First-principles data

With HSE06, we obtain for KPu3Br8 in Pm-3m a calculated bandgap of 0.00 eV.